crystal; symmetry; case; functional; result
C1 Si4; R-3m; -; MEAM (force field); volume 16.2 Å^3/atom
Co1 Ni1 Si2 V2; P-4m2; neutral Co antisite on the Si site (Co_Si), 24-atom cell; DFT (PBEsol); "N(E) within ~0.4 eV of EF 0.423 states/eV per atom; spin polarization ratio near the Fermi energy -26.90 %"
Ca1 Ni3 Sb2; C2/m; (100) surface, 14.2 Å film; DFT (PBEsol); E_vac − EF 4.10 eV
Cu2 Rb2 S1 Te1; Amm2; -; DFT (PBEsol); "computed largest energy gap near the Fermi level 1.317 eV; computed E_gap (HOMO-LUMO) 1.317 eV"